Computed values

Formula  Symmetry  Case  Method  Remark  Result
CoGaGe  P4/nmm, no. 129  +1.2% biaxial strain in the (001) plane  LDA  doubtful  elastic strain energy 3.613 meV atom⁻¹; mean in-plane stress σ_∥ (positive = tensile) 3.071 GPa
Be2GeSiAs4  P1, no. 1  -  HSE06  -  E − E(I-4 ordering) 35.44 meV atom⁻¹
LaGa2Sb  P4/mmm, no. 123  -  r2SCAN  -  density of states within about 0.2 eV of the Fermi energy 0.394 states/eV per atom
SrLaRu2Pb2  P4mm, no. 99  on the lattice of SrLaRu2Ge2  r2SCAN  -  computed E_gap 0.00 eV